Calculated properties

NASICON-type Na<sub>4</sub>Zr<sub>2</sub>Si<sub>3</sub>O<sub>12</sub> by r2SCAN meta-GGA -> maximum phonon frequency 1104 cm⁻¹, maximum ω<sub>LO</sub>(Γ) 1104 cm⁻¹, average phonon frequency ⟨ω⟩ 400 cm⁻¹, Debye temperature from the mean phonon frequency 767 K, maximum phonon gap width Δω<sub>max</sub> 270 cm⁻¹, zero-point vibrational energy 74.4 meV per atom
orthorhombic RuAsP (No. 31) by r2SCAN meta-GGA -> maximum phonon frequency 466 cm⁻¹, maximum ω<sub>LO</sub>(Γ) 466 cm⁻¹, average phonon frequency ⟨ω⟩ 258 cm⁻¹, Debye temperature from the mean phonon frequency 495 K, maximum phonon gap width Δω<sub>max</sub> 0 cm⁻¹, zero-point vibrational energy 47.9 meV per atom